At the r2SCAN+rVV10 level, the etch step (*O)2SiCl2 + HF(g) → (*O)SiCl2F + *OH (HF breaking the Si-O back bond; once the site has reacted with 1 HCl) on α-cristobalite SiO2(101) with 4.9 Cl per nm² (1.63 nm² cell) shows an out-of-plane dipole change per cell with the reaction products still adsorbed (relative to the surface before reaction, positive outwards) of 0.18 e Å.